{"compound": "Li4Ca3Si2N6", "space_group": "C2/m", "system": "neutral V_Li defect, 30 atoms per supercell, pure elements as reference", "method": "r2SCAN+D3(BJ)-ATM", "remark": "doubtful: it includes the strain energy of another functional's geometry", "formation energy [eV]": 2.7}
{"compound": "CaAg2SnS4", "space_group": "I-42m", "system": "neutral V_Ag defect, 32 atoms per supercell, pure elements as reference", "method": "MACE-MPA-0 (machine-learned potential)", "formation energy [eV]": 0.6}
{"compound": "Al2TaNbO8", "space_group": "Cm", "system": "neutral He_i defect, 36 atoms per supercell, pure elements as reference", "method": "LDA", "remark": "doubtful: it includes the strain energy of another functional's geometry", "formation energy [eV]": 0.1}
{"compound": "Ca2ZrSnN4", "space_group": "P2/m", "system": "neutral Ca_i defect, 32 atoms per supercell, pure elements as reference", "method": "r2SCAN+D3(BJ)-ATM", "formation energy [eV]": 6.7}
{"compound": "SnGe3Te4", "space_group": "Pm", "system": "neutral Ge_Te defect (site 3 of 4), 32 atoms per supercell, pure elements as reference", "method": "rVV10", "formation energy [eV]": 1.7}
{"compound": "MgZn7S7Te", "space_group": "P1", "system": "neutral V_Zn defect (site 6 of 7), 32 atoms per supercell, pure elements as reference", "method": "r2SCAN+D3(BJ)", "remark": "doubtful: it includes the strain energy of another functional's geometry", "formation energy [eV]": 4.1}
{"compound": "Ca2Ir2GeSi", "space_group": "P4mm", "system": "neutral Ir-on-Ge antisite, 24-atom cell, from the pure elements", "method": "r2SCAN", "formation energy [eV]": 1.7}
{"compound": "LaCoAs2", "space_group": "P4/nmm", "system": "neutral V_La defect, 32 atoms per supercell, pure elements as reference", "method": "r2SCAN", "formation energy [eV]": 4.2}
{"compound": "MgAu8Al2", "space_group": "P-1", "system": "neutral Mg_Al defect, 33 atoms per supercell, pure elements as reference", "method": "r2SCAN", "formation energy [eV]": 0.0}
{"compound": "V3Ru", "space_group": "Fm-3m", "system": "neutral V vacancy (next to 4 Ru and 4 V), 32-atom cell, Ru-rich", "method": "PET-OMat-S (machine-learned potential)", "formation energy [eV]": 2.8}
{"compound": "copper indium sulfide", "space_group": "R3m", "system": "neutral V_S defect (next to 1 Cu and 3 In), 28 atoms per supercell, pure elements as reference", "method": "PBEsol", "formation energy [eV]": 1.9}
{"compound": "Zr2Sn", "space_group": "I4/mmm", "system": "neutral V_Sn defect, supercell size: 27 atoms, chemical potential limit: Sn-rich", "method": "GAM", "remark": "doubtful: it includes the strain energy of another functional's geometry", "formation energy [eV]": 4.1}